Calculated properties

## NH2/NH-terminated β-Si3N4(0001) (6.0 NH2 nm⁻², 6.0 NH nm⁻²), band of the antisymmetric N-H stretch of hydrogen-bonded NH2 bonded to Hf and Si (one mode per cell) at the reacting site after the step N-HfCl3* + N2H4 → N-HfCl2(NHNH2)* + HCl (earlier: HfCl4 binds at N-H and loses Cl as HCl), 1.5 nm² surface cell
rev-vdW-DF2 results
remark: not checked against measurements; the product may have lower forms
integrated IR absorption intensity per cell, polarised along the surface normal: 0.0 km/mol

## Br-terminated Ge(100)-(2×1), one Br per dimer atom, etch step F(g) → F (on its neighbour Ge), with none of the surface's bonds parted (the first reaction of F• near the Ge-Ge back bond of (*Ge)2GeBr2; once the site has reacted with 1 Br2), 1.28 nm² supercell
r²SCAN+rVV10 results
remark: not checked against measurements; includes the strain of a crowded layer; its electronic state is in doubt; one ligand starts as a bridge to another atom
reaction energy ΔE_r from the isolated reactants to the product: -2.77 eV

## bare Co(0001), ordered monolayer of the thiol C12H10S (R-SH → RS* + ½ H2, R = biphenyl-4-yl), 3.81 molecules per nm², 2 per cell
rev-vdW-DF2 results
remark: this kind of calculation missed its lab check; such tilts were far too large
avg. tail tilt vs. surface normal: 36.5 degrees

## amorphous indium gallium oxide with an atomic In:Ga ratio of 3:1, O atom (bonded to 4 In; 2.70 Å from the defect) at interstitial H (charge +1; as a hydroxyl; nearest metals In at 2.5 Å, In at 2.7 Å, In at 2.9 Å, In at 3.0 Å and In at 3.1 Å)
LAK on r²SCAN geometries results
remark: such values missed their lab check; a learned potential made the glass
C_Q(¹⁷O): 0.96 MHz

## H-decorated V_O near the interface between SiO2 and the polar GaN surfaces, GaN(0001)/a-SiO2, Ga face, interface 1, distance 2.5 Å into a-SiO2
HSE06 hybrid DFT results
remark: one site in one model; shallow levels aren't counted; the passivant doesn't stay bonded at the defect; the defect moves or rebonds away from this site
equilibrium charge state with E_F = E_VBM of GaN: 3 e
charge state with the lowest formation energy for E_F at the CBM of GaN: -1 e

## loss of one H atom from adsorbed CH2CHCH2 to the Rh(100) surface, leaving CH2CHCH* and H*
r²SCAN+rVV10//rev-vdW-DF2 results
remark: the same calculation in rev-vdW-DF2 missed its lab check
activation energy (E_a) relative to the adsorbed reactant state: 0.31 eV

## lone Zr adatom at a step of W(110) whose edge runs along a close-packed row
RPBE results
energy change on moving from the terrace to the foot of the step: -0.761 eV

## amorphous indium zinc oxide with an atomic In:Zn ratio of 1:1, H atom (of a hydroxyl; nearest O at 0.974 and 2.14 Å; its O has Zn at 2.04 Å (which has 4 O), Zn at 2.12 Å (4 O), In at 2.36 Å (5 O)) at interstitial H (charge -1; as a hydroxyl; nearest metals Zn at 2.3 Å, Zn at 2.5 Å, In at 2.8 Å, Zn at 3.3 Å and In at 3.3 Å)
r2SCAN meta-GGA results
remark: such values missed their lab check, which had only other elements; a learned potential made the glass; it may ionize in a larger cell; metals trap two of the electrons, and in HSE06 such forms are almost never as stable as charge +1
NQCC C_Q for ²H: 0.279 MHz
electric-field-gradient (EFG) asymmetry η: 0.05

## zinc blende SiGe (space group #216), Si vacancy neighboring the O interstitial (V(Si)–O(i)), ordered alloy, total magnetic moment 1 μB for q = -1 and 0 μB for q = -2
HISS results
remark: the same atoms are lower as another defect; such values missed their lab check
vertical photoluminescence energy for electron capture at charge -1: 0.09 eV
Franck-Condon photoionization energy for electron release from charge -2: 0.42 eV
vertical luminescence energy for valence-band hole capture, initial defect charge -2: 0.93 eV
vertical optical ionization energy, hole to the valence band, initial charge state -1: 1.26 eV

## zinc blende GaAs (space group #216), N atom occupying an As lattice site neighboring a Si atom occupying a Ga lattice site (N(As)–Si(Ga)), charge 0, spin 1/2, about Cs symmetry, nucleus: Ga with 1 N at 2.14 Å and 3 As at 2.49 to 2.52 Å, 3.3 Å from the atom with the most spin
HSE06 hybrid DFT results
remark: this charge is never the stable one; probably depends on the cell's size; rough, as it's sensitive to the k-mesh; the isotropic part lacks core polarization
principal value of A(⁶⁹Ga) closest to zero: 152 MHz
middle principal value of A(⁶⁹Ga) by magnitude: 153 MHz
largest-magnitude principal value of the ⁶⁹Ga hyperfine tensor: 168 MHz

## an In vacancy near the interface of Al2O3 on In0.5Ga0.5As(110), 2.6 Å into the In0.5Ga0.5As from interface 2, the lower (110) face of In0.5Ga0.5As against Al2O3, at a site bonded to 4 As
HSE06 hybrid DFT results
remark: one site in one model; one charge is only metastable; the defect moves or rebonds away from this site; this method missed its lab check
trap energy E_T − E_v in In0.5Ga0.5As band-edge reference, vertical transition +2 → +1: -0.05 eV
Franck-Condon shift in the final state of the +2 → +1 charge transition: 0.32 eV
ΔQ between the relaxed geometries of charge states +2 and +1: 4.7 amu^½ Å

## a-InGaZnO (In:Ga:Zn = 2:3:1), O atom (bonded to 2 Ga and 1 Zn; 2.99 Å from the defect) at an O vacancy holding one H (charge +1; as H on metal; the missing O was bonded to 3 In; nearest metals In at 2.0 Å, In at 2.1 Å, In at 2.4 Å, Ga at 3.1 Å and Zn at 3.3 Å)
r2SCAN meta-GGA results
remark: such values missed their lab check; a learned potential made the glass
C_Q(¹⁷O): 5.84 MHz
electric-field-gradient (EFG) asymmetry η: 0.12